Simulation summary

CaAgSi₂ (Pnma)
functional: r²SCAN
electronic density of states at the Fermi level N(EF): 0.28 per eV per atom